Formula, System, Theory, Remark, Result
ligand-exchange pathway from BCl(CH2CH3)2 + Zn(C2H5)2 to B(CH2CH3)3 + Zn(C2H5)Cl in the gas phase, -, transition-state theory with Eckart tunneling on r2SCAN-D4//ωB97X-D3(BJ), "not checked against measurements; overstated, as the saddle lies below the reactants", log₁₀[k_∞(100 °C)/(cm³ molec⁻¹ s⁻¹)] -16.7; log₁₀[k_∞(200 °C)/(cm³ molec⁻¹ s⁻¹)] -16.6; log₁₀[k_∞(300 °C)/(cm³ molec⁻¹ s⁻¹)] -16.5; log₁₀[k_∞(400 °C)/(cm³ molec⁻¹ s⁻¹)] -16.4
reaction of Sn(CH3O)3Cl with CH3OH to form Sn(CH3O)4 and HCl in the gas phase, -, transition-state theory with Eckart tunneling on PBE0-D3(BJ)//ωB97X-D3(BJ), the same calculation in ωB97M-V missed its lab check on rates, log₁₀[k_∞(100 °C)/(cm³ molec⁻¹ s⁻¹)] -20.4; log₁₀[k_∞(200 °C)/(cm³ molec⁻¹ s⁻¹)] -19.0; log₁₀[k_∞(300 °C)/(cm³ molec⁻¹ s⁻¹)] -18.2; log₁₀[k_∞(400 °C)/(cm³ molec⁻¹ s⁻¹)] -17.6
reaction of Nb(CH3)3Cl2 with N2H4 to form Nb(NH2NH)(CH3)2Cl2 and CH4 in the gas phase, -, transition-state theory with Eckart tunneling on ωB97M-V//ωB97X-D3(BJ), this method missed its lab check on rates, log₁₀[k_∞(100 °C)/(cm³ molec⁻¹ s⁻¹)] -18.1; log₁₀[k_∞(200 °C)/(cm³ molec⁻¹ s⁻¹)] -17.7; log₁₀[k_∞(300 °C)/(cm³ molec⁻¹ s⁻¹)] -17.3; log₁₀[k_∞(400 °C)/(cm³ molec⁻¹ s⁻¹)] -16.9
reaction of MoCl2I3 with HI to form MoClI4 and HCl in the gas phase, -, transition-state theory with Eckart tunneling on r2SCAN-D4//ωB97X-D3(BJ), the same calculation in ωB97M-V missed its lab check on rates, log₁₀[k_∞(100 °C)/(cm³ molec⁻¹ s⁻¹)] -17.4; log₁₀[k_∞(200 °C)/(cm³ molec⁻¹ s⁻¹)] -16.7; log₁₀[k_∞(300 °C)/(cm³ molec⁻¹ s⁻¹)] -16.3; log₁₀[k_∞(400 °C)/(cm³ molec⁻¹ s⁻¹)] -15.9
gas-phase protolysis Si(CH3)3(N(CH3)2) + CH3SH → Si(CH3)2(N(CH3)2)(SCH3) + CH4, -, transition-state theory with Eckart tunneling on PBE0-D3(BJ)//ωB97X-D3(BJ), the same calculation in ωB97M-V missed its lab check on rates, log₁₀[k_∞(100 °C)/(cm³ molec⁻¹ s⁻¹)] -41.6; log₁₀[k_∞(200 °C)/(cm³ molec⁻¹ s⁻¹)] -36.1; log₁₀[k_∞(300 °C)/(cm³ molec⁻¹ s⁻¹)] -32.5; log₁₀[k_∞(400 °C)/(cm³ molec⁻¹ s⁻¹)] -29.9
gas-phase protolysis MnCp2 + HBr → MnCpBr + CpH, -, transition-state theory with Eckart tunneling on ωB97M-V//ωB97X-D3(BJ), this method missed its lab check on rates; a ground state's spin is unsure, log₁₀[k_∞(100 °C)/(cm³ molec⁻¹ s⁻¹)] -15.3; log₁₀[k_∞(200 °C)/(cm³ molec⁻¹ s⁻¹)] -14.8; log₁₀[k_∞(300 °C)/(cm³ molec⁻¹ s⁻¹)] -14.5; log₁₀[k_∞(400 °C)/(cm³ molec⁻¹ s⁻¹)] -14.2
reaction of Ni(CH2CHCH2)2 with HI to form Ni(CH2CHCH2)I and CH3CHCH2 in the gas phase, -, transition-state theory with Eckart tunneling on PBE0-D3(BJ)//ωB97X-D3(BJ), the same calculation in ωB97M-V missed its lab check on rates, log₁₀[k_∞(100 °C)/(cm³ molec⁻¹ s⁻¹)] -13.6; log₁₀[k_∞(200 °C)/(cm³ molec⁻¹ s⁻¹)] -13.5; log₁₀[k_∞(300 °C)/(cm³ molec⁻¹ s⁻¹)] -13.4; log₁₀[k_∞(400 °C)/(cm³ molec⁻¹ s⁻¹)] -13.3
ligand-exchange pathway from WOF4 + BCl3 to WOClF3 + BCl2F in the gas phase, -, transition-state theory with Eckart tunneling on r2SCAN-D4//ωB97X-D3(BJ), not checked against measurements, log₁₀[k_∞(100 °C)/(cm³ molec⁻¹ s⁻¹)] -17.1; log₁₀[k_∞(200 °C)/(cm³ molec⁻¹ s⁻¹)] -16.6; log₁₀[k_∞(300 °C)/(cm³ molec⁻¹ s⁻¹)] -16.2; log₁₀[k_∞(400 °C)/(cm³ molec⁻¹ s⁻¹)] -16.0
reaction of RuCl4 with N2H4 to form Ru(NH2NH)Cl3 and HCl in the gas phase, -, transition-state theory with Eckart tunneling on r2SCAN-D4//ωB97X-D3(BJ), "the same calculation in ωB97M-V missed its lab check on rates; in ωB97M-V at 300 °C it's limited by collisions, so only an upper bound; a ground state's spin is unsure; needs a change of spin, so may be far slower; overstated, as the saddle lies below the reactants", triplet-channel log₁₀[k_∞(100 °C)/(cm³ molecule⁻¹ s⁻¹)] -9.4; triplet-channel log₁₀[k_∞(200 °C)/(cm³ molecule⁻¹ s⁻¹)] -9.3; triplet-channel log₁₀[k_∞(300 °C)/(cm³ molecule⁻¹ s⁻¹)] -9.3; triplet-channel log₁₀[k_∞(400 °C)/(cm³ molecule⁻¹ s⁻¹)] -9.3
the gas-phase abstraction Rh(Me-amd)(CO)2 + F → Rh(CH3NC(CH3)NCH2)(CO)2 + HF, "Me-amd: N,N'-dimethylacetamidinate", transition-state theory with Eckart tunneling on r2SCAN-D4//ωB97X-D3(BJ), "not checked against measurements; in ωB97M-V at 300 °C it's limited by collisions, so only an upper bound; a lower saddle may exist; overstated, as the saddle lies below the reactants", log₁₀[k_∞(100 °C)/(cm³ molec⁻¹ s⁻¹)] -9.3; log₁₀[k_∞(200 °C)/(cm³ molec⁻¹ s⁻¹)] -9.2; log₁₀[k_∞(300 °C)/(cm³ molec⁻¹ s⁻¹)] -9.2; log₁₀[k_∞(400 °C)/(cm³ molec⁻¹ s⁻¹)] -9.2
gas-phase ligand exchange Rh(EtCp)(CO)2 + AlCl3 → RhCl(CO)2 + Al(EtCp)Cl2, -, transition-state theory with Eckart tunneling on r2SCAN-D4//ωB97X-D3(BJ), "not checked against measurements; in ωB97M-V at 300 °C it's limited by the products' separation, so only an upper bound", log₁₀[k_∞(100 °C)/(cm³ molec⁻¹ s⁻¹)] -29.3; log₁₀[k_∞(200 °C)/(cm³ molec⁻¹ s⁻¹)] -24.9; log₁₀[k_∞(300 °C)/(cm³ molec⁻¹ s⁻¹)] -22.0; log₁₀[k_∞(400 °C)/(cm³ molec⁻¹ s⁻¹)] -19.9
the gas-phase insertion SiH2Cl2 + SiHCl → SiH2ClSiHCl2, -, transition-state theory with Eckart tunneling on PBE0-D3(BJ)//ωB97X-D3(BJ), "the same calculation in ωB97M-V missed its lab check on rates; overstated, as the saddle lies below the reactants; may be far slower at low pressure", log₁₀[k_∞(100 °C)/(cm³ molec⁻¹ s⁻¹)] -11.4; log₁₀[k_∞(200 °C)/(cm³ molec⁻¹ s⁻¹)] -12.0; log₁₀[k_∞(300 °C)/(cm³ molec⁻¹ s⁻¹)] -12.4; log₁₀[k_∞(400 °C)/(cm³ molec⁻¹ s⁻¹)] -12.6